{"compound": "anti-La2O3-type Mg3Sb2", "system": "In replacing Mg (7-fold site), 1 out of 18", "method": "PET-MAD-S 1.6 (machine-learned potential)", "energy of substitution [eV]": 1.0}